1. iridium (Ir) (No. 225), interstitial He at the 60° dislocation with Burgers vector b = 1/2⟨110⟩, Burgers vector 1/2⟨110⟩, line along ⟨110⟩, glide plane (111), one defect per 8.1 Å of line: PBEsol d_NN(He) in the bulk 1.73 angstrom, q_Löwdin(He), bulk 0.20 e
2. molybdenum (Mo) (No. 229), 1/2⟨111⟩ edge dislocation with an He interstitial, Burgers vector 1/2⟨111⟩, line along ⟨112⟩, glide plane (110), one defect per 7.7 Å of line: PBEsol d_NN(He) in the bulk 1.89 angstrom, q_Löwdin(He), bulk 0.23 e